Simulation summary

Q: What does EAM (force field) give for Ni8PtFe3 (Pmmm, #47)?
A: The lowest zone-center optical phonon frequency (negative if imaginary) is 88.21 cm^-1.